Computed values

Within DFT (PBEsol), a (10-10)-oriented surface of Hf-Co-Zn compound Hf₃Co₂Zn₃ in P-62m, no. 189 (11.6 Å thin film) is found to have a calculated band gap of 0.0 eV.
Within r2SCAN+rVV10, the (100) surface of KAgF3 in Pnma (12.3 Å film) is found to have a calculated band gap of 0.0 eV.
Ti4NiAl7 in Immm was studied in HSEsol, where its calculated band gap equals 0.0 eV.
the Hf-Pd-Ni-Al compound Hf₂PdNi₃Al₂ in P3m1, no. 156 was studied in hybrid DFT (HSE06), where its calculated band gap equals 0.0 eV.
The (10-10) surface of Rb2LiCrI6 in P-3m1 (13.6 Å film) was studied in HISS, where its calculated band gap equals 2.4 eV.
Cs2MgSnS4 in I-42m was studied in DFT (PBEsol), where its calculated band gap equals 2.3 eV.
Within DFT-LDA, the (100) surface of NiAgCu2 in I4/mmm (5.6 Å film) is found to have a calculated band gap of 0.0 eV.
A (1 0 0)-oriented surface of Y-In compound YIn₆ in P4/nbm, no. 125 (9.8 Å thin film) was studied in HISS, where its calculated band gap equals 0.0 eV.
The (11-20) surface of InB2P2As in P3m1 (3.5 Å film) was studied in SCAN+rVV10, where its calculated band gap equals 1.5 eV.
Within DFT (r2SCAN), the (100) surface of NaSr3Sb2H in Immm (7.1 Å film) is found to have a calculated band gap of 0.0 eV.
Within DFT (r2SCAN), the Ta-Ti-In compound Ta₃Ti₃In₂ in I4mm, no. 107 is found to have a calculated band gap of 0.0 eV.
A (10-10)-oriented surface of titanium copper silicide Ti₃Cu₄Si₂ in P-62m, no. 189 (5.2 Å thin film) was studied in DFT (PBEsol), where its calculated band gap equals 0.0 eV.